Calculated properties

Crystal, Symmetry, Case, Functional, Remark, Highest optical phonon frequency at Γ [1/cm]
Al₄NP₂Bi, No. 115, on the lattice of Al4NP2Sb, DFT-PBEsol, without LO-TO splitting, 481
MoCr₂Al, No. 225, -, DFT-PBEsol, without LO-TO splitting, 355